Calculated properties

Q: What does r2SCAN with HSE06 band edges + a polaron self-interaction correction give for the Cu_Al defect in ordered Ga0.25Al0.75P [P-43m] (chemically ordered alloy, growth conditions giving the lowest formation energy, Δμ(Cu) = -0.08 eV, Δμ(Al) = -1.28 eV with respect to elemental Cu and Al) (remark: not checked against measurements)?
A: The defect formation energy at the valence band maximum (q = -1) is 2.58 eV and the defect formation enthalpy with the Fermi energy at midgap is 1.43 eV.

Q: What does r2SCAN with HSE06 band edges give for the Pd_Ti defect in ordered PbZr0.5Ti0.5O3 [R3m] (dopant-favourable growth limit, (Δμ_Pd, Δμ_Ti) = (-0.15, -8.05) eV with respect to the elements) (remark: not checked against measurements)?
A: The defect formation energy at the valence band maximum (q = 0) is 1.11 eV, the defect formation energy at the valence band maximum (q = -1) is 3.13 eV, the defect formation energy at the valence band maximum (q = -2) is 5.25 eV, the defect formation energy at the valence band maximum (q = -3) is 7.99 eV, the defect formation energy at the valence band maximum (q = -4) is 10.26 eV and the defect formation enthalpy with the Fermi energy at midgap is 1.11 eV.

Task: estimate the r2SCAN with HSE06 band edges result for the P_Se defect in ordered Mg0.25Zn0.75Se [P-43m] (chemically ordered alloy, growth conditions giving the lowest formation energy, Δμ(P) = -0.4 eV, Δμ(Se) = -1.5 eV with respect to elemental P and Se) (remark: not checked against measurements).
Answer: defect formation energy at the valence band maximum (q = +3) 1.45 eV, defect formation energy at the valence band maximum (q = +2) 1.13 eV, defect formation energy at the valence band maximum (q = +1) 1.14 eV, defect formation energy at the valence band maximum (q = -1) 2.11 eV and defect formation enthalpy with the Fermi energy at midgap 0.79 eV

Task: estimate the r2SCAN+rVV10 with HSE06 band edges result for substitutional vanadium on the As site in alpha-arsenic telluride (4i lattice site bonded to 6 Te, mean bond length 2.87 Å, best-case growth environment, elemental-referenced chemical potentials of -1.64 eV (V) and 0 eV (As)) (remark: not checked against measurements).
Answer: defect formation energy at the valence band maximum (q = +2) 0.45 eV, defect formation energy at the valence band maximum (q = 0) 0.32 eV, defect formation energy at the valence band maximum (q = -1) 0.80 eV and defect formation enthalpy with the Fermi energy at midgap 0.32 eV

Task: estimate the r2SCAN+rVV10 with HSE06 band edges + a hydrogenic model with r2SCAN's band mass result for the Al_Pb defect in rock-salt lead selenide [Fm-3m] (μ_Al = 0 eV and μ_Pb = 0 eV, referenced to the elements) (remark: not checked against measurements).
Answer: defect formation energy at the valence band maximum (q = 0) 0.39 eV

Task: estimate the r2SCAN with HSE06 band edges result for interstitial Fe in Al7BN8 [Cm] (an ordered alloy, in the growth that favours it most, with chemical potentials relative to the elements of 0 eV for Fe) (remark: a lower state may be missing; the defect may not keep this charge in a larger cell; an unsure finite-size correction; not checked against measurements).
Answer: defect formation energy at the valence band maximum (q = +4) -1.44 eV

Task: estimate the r2SCAN with HSE06 band edges result for interstitial P in MgAl2O4 spinel [Fd-3m] (in the growth that favours it most, with chemical potentials relative to the elements of 0 eV for P) (remark: a lower state may be missing; the guest may have taken a host atom's site; an unsure finite-size correction; not checked against measurements).
Answer: defect formation energy at the valence band maximum (q = +5) -9.30 eV

Task: estimate the r2SCAN with HSE06 band edges result for the Re_Mg defect in ordered Mg0.5Zn0.5O [Pmc21] (chemically ordered alloy, growth conditions giving the lowest formation energy, Δμ(Re) = 0 eV, Δμ(Mg) = -3.48 eV with respect to elemental Re and Mg) (remark: the host itself is unstable; the chemical potentials are unsure; the defect may not keep this charge in a larger cell; an unsure finite-size correction; not checked against measurements).
Answer: defect formation energy at the valence band maximum (q = +5) -3.95 eV